Calculated properties

| compound | space group | case | functional | density of states within about 0.2 eV of the Fermi level [states/eV per atom] |
|---|---|---|---|---|
| orthorhombic IrV₂Ti | Ama2, orthorhombic | - | r²SCAN+SOC | 0.727 |
| Ti2ZnAl3 | - | (100) film, about 8 Å thick (on the ordered crystal's own axes) | TM | 0.616 |
| tetragonal CuFe₂Zr₃(110) surface | P4/mmm, tetragonal | 8.8 Å slab | DFT-LDA | 0.868 |
| V2CoNi2Si4 | I4mm | (100) surface, 3.8 Å film | HSE | 0.350 |